Simulation summary

Formula, Symmetry, Case, Functional, Remark, Result
GaP, "F-43m, cubic", "O on P's site at the Ga core of the Lomer edge dislocation, Burgers vector 1/2⟨110⟩, line along ⟨110⟩, glide plane (001), core structure: 5/7 ring, one defect per 15.4 Å of line", r2SCAN meta-GGA, "this method missed its lab check in Si; includes the potential of a charged line, which depends on the cell; the crystal between the cell's cores is strongly sheared", "binding energy to the dislocation (positive if they attract, Fermi level 0.34 eV above the valence band) 1.88 eV; binding energy to the dislocation (positive if they attract, Fermi level 1.14 eV above the valence band) 1.79 eV"
gaseous Mo(PH3), -, name: (phosphine)molybdenum, ωB97M-V//ωB97X-D3(BJ), "a species has a lower, rearranged form", change in the anion's energy on relaxing from the neutral's geometry (the anion is in loosely held pieces) -0.20 eV
the reaction ScI3* → ScI2* + I* on Al/Sc-terminated Al3Sc(111) precovered with 16.4 Al per nm², -, 1.16 nm² cell, r²SCAN+rVV10//rev-vdW-DF2, "the same calculation in rev-vdW-DF2 missed its lab check on clean surfaces' barriers; the barrier may be too high, as the path starts above the reactants' lowest state; the saddle has no imaginary mode on a rigid slab; the surface itself rearranges; the saddle is mainly another motion than the bond's breaking", "energy of the transition state relative to the gas-phase reactant -2.29 eV; energy of the transition state less that on the clean surface, both relative to the gas 0.67 eV"
ordered Ga0.25Al0.75P, "P-43m, cubic", "C-on-Al substitution, alloy with ordered site occupancies", DD-RSH-CAM, this method missed its lab check, highest stable charge 1 e; lowest stable charge -1 e
cubic Y2O3, "Ia-3, cubic", "Ru interstitial, ground-state configuration along the migration path", HSE06 hybrid DFT, not checked against measurements, "relaxation volume (charge +1, Fermi level at the valence band top) 7.8 Å³; relaxation volume (charge +1, Fermi level at the conduction band bottom) 12.4 Å³"
"clean NiSi(010) (Pnma setting, b the shortest axis)", -, "intact adsorbed Ti(OMe)4, θ = 0.89 nm⁻²", r²SCAN on r²SCAN+rVV10 geometries, "the thin slab distorts; the surface is metastable, as it has a lower form; partly dissociated, with a bond stretched by over 18%", work function with the adsorbate 3.22 eV
"oxygen interstitial defect in a-Ga-Zn-O, Ga/Zn = 2/1", -, "mean over 3 sites with 3 Ga around the defect's anion, Fermi level at the conduction band minimum, against ½O2", HSE06 hybrid DFT, "a learned potential made the glass; not checked against measurements, and a related check on crystals missed", formation energy (charge -2) -1.97 eV
monoclinic ZrO2, -, "La–Ta complex (La_{Zr}–Ta_{Zr}), charge 0, atom: O with 1 Ta at 1.96 Å and 2 Zr at 2.16 to 2.21 Å, 2.0 Å from the defect", r2SCAN meta-GGA, -, Bader charge of O (ground state) -1.26 e; change in the Bader charge of O (from the perfect crystal) 0.04 e
gas-phase reaction Ru(C2H5)Cp(CO)2 + Si(OH)(OSiH3)3 → Ru(C2H5)(OH)(CO)2 + Si(OSiH3)3(cyclo[CHCHCHCHCH]), -, second reactant: a molecular model of a lone silanol; surface modeled: silica, ωB97X-D3(BJ), -, Ru-C distance (reacting bond in the first reactant) 2.25 Å; Ru-C Mayer bond order (reacting bond in the first reactant) 1.82; Hirshfeld charge on the Ru in the first reactant 0.33 e; Si-O distance (reacting bond in the second reactant) 1.63 Å; Si-O Mayer bond order (reacting bond in the second reactant) 1.34; Hirshfeld charge on the Si at the reaction site in the second reactant 0.61 e
polar orthorhombic (Pca21) Hf0.75Zr0.25O2 with Sc on 6.25% of the cation sites and compensating vacancies on 1.56% of the O sites, -, "stress-free, one quasi-random Hf23Zr7Sc2O63 cell, uniform polarization reversal through the tetragonal structure", DFT-LDA, the same calculation in r2SCAN+rVV10 missed its lab check; real films switch at far lower fields, intrinsic coercive field from the path's steepest slope (forward) 12.6 MV/cm; intrinsic coercive field from the path's steepest slope (backward) 12.7 MV/cm
interstitial H atom in the vicinity of the a-ZrO2/a-Al2O3 interface, -, "1.9 Å from interface 2 in a-ZrO2, bonded to 1 O for q = +1 and to 2 Zr for q = -1", HISS, one site in one model; the same calculation in HSE06 missed its lab check, transition level above valence band of amorphous ZrO2 (+1/-1) 4.56 eV
Ga7AlAs8, F-43m, "W on Ga's site, an ordered alloy, on the 4a site with 4 As neighbours at a mean 2.46 Å", r2SCAN meta-GGA, this charge state isn't settled, "distance from the W atom to its nearest neighbour, As (charge 0) 2.44 Å; displacement of the W atom from the lattice site (charge 0) 0.03 Å"